Simulation summary

La4Cu2N (C2/m) by DFT (r2SCAN) → plasma frequency 2.61 eV, rms Fermi velocity 3.19 ×10⁵ m/s, resistivity times mean free path 24.7 ×10⁻¹⁶ Ω m², lowest plasma frequency 2.46 eV, highest plasma frequency 2.85 eV, resistivity times mean free path along best axis 20.4 ×10⁻¹⁶ Ω m²
BaLaSb2Te6 (No. 14) by r2SCAN+rVV10 shifted to the HSE06 gap → calculated onset above band gap 0.51 eV, onset of direct absorption at 10 per μm 1.14 eV, direct absorption at 589 nm 60 per μm, efficiency of an ideal solar cell 0.5 μm thick by direct absorption 7.8 %
Mg3NiRh2Sn3 (P-62m) by DFT (r2SCAN) → plasma frequency 4.38 eV, rms Fermi velocity 5.99 ×10⁵ m/s, resistivity times mean free path 16.9 ×10⁻¹⁶ Ω m², lowest plasma frequency 4.27 eV, highest plasma frequency 4.43 eV, resistivity times mean free path along best axis 16.1 ×10⁻¹⁶ Ω m²
CaNi3As2 (No. 12) by DFT (r2SCAN) → permittivity at 633 nm (ε1) -1.3, permittivity at 633 nm (ε2) 13